First-principles data

## NbMoCr4 (space group No. 216), tungsten on the molybdenum site, substitution level 1/4
PET-OMat-S (machine-learned potential) results
substitutional energy: -0.10 eV

## In3Al2As5 (space group C2/m), neutral Al vacancy, 30-atom cell, from the pure elements
DFT-r2SCAN results
defect formation energy: 1.84 eV

## L12 MgPt3, (311) facet, thickness t = 10.6 Å
DFT-r2SCAN results
E_surf: 1.95 J/m2

## Al3B2N5 (space group No. 160), neutral aluminum monovacancy (site 2 of 3), supercell size: 40 atoms, reference: pure elements
DFT-PBEsol results
remark: doubtful
defect formation energy: 8.08 eV